rev-vdW-DF2 run on amorphous SiO2 with 4.1 OH/nm², band of the bend of OH bonded to Si (mixed with the Si-O stretch of OH bonded to Si; motion of the slab's own bonds; the 3rd highest in wavenumber of 3 such; 2 modes per cell) at the reacting site before the step O-H* + SiMe3(NC4H8) → O-SiMe2(NC4H8)* + CH4, A_cell = 1.5 nm² (remark: such values missed their lab check in r2SCAN+rVV10; one small patch, and a learned potential made the glass) finished: harmonic wavenumber (intensity-weighted mean) = 846 cm-1